Compound; Symmetry; Functional; Result
C15H14BrNO4; P1; r2SCAN+rVV10; "average QTAIM atomic volume of C 8.3 Å^3; average QTAIM atomic volume of H 6.4 Å^3; average QTAIM atomic volume of O 16.3 Å^3; average QTAIM atomic volume of N 11.5 Å^3; average QTAIM atomic volume of Br 33.1 Å^3"
Sc2Rh3Ir3; Pmmm; r2SCAN; "average QTAIM atomic volume of Sc 8.9 Å^3; average QTAIM atomic volume of Rh 15.9 Å^3; average QTAIM atomic volume of Ir 18.0 Å^3"
Ca3GeSi2O9; P-1; r2SCAN; "average QTAIM atomic volume of Ca 12.2 Å^3; average QTAIM atomic volume of Ge 8.2 Å^3; average QTAIM atomic volume of Si 2.9 Å^3; average QTAIM atomic volume of O 17.1 Å^3"
CsV2TeO8; P-3; r2SCAN; "average QTAIM atomic volume of Cs 36.2 Å^3; average QTAIM atomic volume of V 8.0 Å^3; average QTAIM atomic volume of Te 9.8 Å^3; average QTAIM atomic volume of O 17.4 Å^3"
C26H32N4NiO4P2S4; P-1; r2SCAN+rVV10; "average QTAIM atomic volume of N 15.0 Å^3; average QTAIM atomic volume of H 6.1 Å^3; average QTAIM atomic volume of Ni 10.1 Å^3; average QTAIM atomic volume of C 10.5 Å^3; average QTAIM atomic volume of P 6.7 Å^3; average QTAIM atomic volume of O 14.6 Å^3"
NaTl3In2Br6; C2/m; r2SCAN+rVV10; "average QTAIM atomic volume of Na 10.0 Å^3; average QTAIM atomic volume of Tl 32.7 Å^3; average QTAIM atomic volume of In 30.9 Å^3; average QTAIM atomic volume of Br 39.0 Å^3"
Mo3Mn3N; Fd-3m; r2SCAN; "average QTAIM atomic volume of Mo 15.0 Å^3; average QTAIM atomic volume of Mn 11.9 Å^3; average QTAIM atomic volume of N 8.8 Å^3"
Zr5Mn4Fe; P4/mmm; r2SCAN; "average QTAIM atomic volume of Zr 17.0 Å^3; average QTAIM atomic volume of Mn 20.5 Å^3; average QTAIM atomic volume of Fe 18.6 Å^3"